Computed values

Ba2InRuO6 (space group P-3m1, trigonal) | HSE06 | decrease in HSE06 Eg on switching to the FM configuration 0.15 eV | HSE06 electronic gap with all magnetic moments aligned parallel 2.41 eV